| Compound | Space group | Method | Remark | Computed E$_g$^dir − E$_g$ (DD-RSH-CAM) [eV] |
|---|---|---|---|---|
| Al$_2$Si$_2$O$_7$ | C2/c | DD-RSH-CAM | - | 0.00 |
| Pb$_2$YSbO$_6$ | C2/c | DD-RSH-CAM with spin-orbit coupling | - | 0.00 |
| LiNbF$_6$ | R-3 | DD-RSH-CAM with spin-orbit coupling | - | 0.04 |
| Sc$_4$C$_3$ | I-43d | DD-RSH-CAM | - | 0.00 |
| K$_2$NaAlAs$_2$ | Ibam | DD-RSH-CAM with spin-orbit coupling | - | 0.16 |
| GeSiS3 | P21/c | DD-RSH-CAM with spin-orbit coupling | - | 0.00 |
| elpasolite Rb2NaAlF6 | Fm-3m | DD-RSH-CAM with spin-orbit coupling | - | 0.00 |
| SrAl2O4 | P21 | DD-RSH-CAM with spin-orbit coupling | - | 0.09 |
| TiGeO$_4$ | Cmmm | DD-RSH-CAM with spin-orbit coupling | - | 0.00 |
| Lu$_2$ZrO$_5$ | Cmcm | DD-RSH-CAM with spin-orbit coupling | - | 0.13 |
| ZnCN$_2$ | I-42d | DD-RSH-CAM with spin-orbit coupling | - | 0.44 |
| Ag$_2$SiS$_3$ | Cc | DD-RSH-CAM with spin-orbit coupling | - | 0.30 |
| CuAlSeS | I2$_1$2$_1$2$_1$ | DD-RSH-CAM with spin-orbit coupling | - | 0.00 |
| BiAl(BO3)2 | C2 | DD-RSH-CAM with spin-orbit coupling | - | 0.25 |
| HoAl$_3$Cl$_{12}$ | P3$_1$12 | DD-RSH-CAM | 4f levels left out | 0.00 |
| Mg$_2$Cd$_2$TeSe$_3$ | C2 | DD-RSH-CAM with spin-orbit coupling | - | 0.00 |
| BeCN2 | I-4m2 | DD-RSH-CAM | - | 0.49 |
| MgHgSn2P4 | I-4 | DD-RSH-CAM with spin-orbit coupling | - | 0.00 |
| Li$_2$PbMgO$_4$ | Pmn2$_1$ | DD-RSH-CAM with spin-orbit coupling | - | 0.00 |
| kyanite (Al$_2$SiO$_5$) | P-1 | DD-RSH-CAM | - | 0.12 |
| CaLa$_2$S$_4$ | I-42d | DD-RSH-CAM with spin-orbit coupling | - | 0.00 |
| Ga2AlN3 | Cmc21 | DD-RSH-CAM with spin-orbit coupling | - | 0.00 |
| Ca$_4$ZnO$_5$ | I4 | DD-RSH-CAM with spin-orbit coupling | - | 0.01 |
| ScInTe$_3$ | Cmc2$_1$ | DD-RSH-CAM with spin-orbit coupling | - | 0.10 |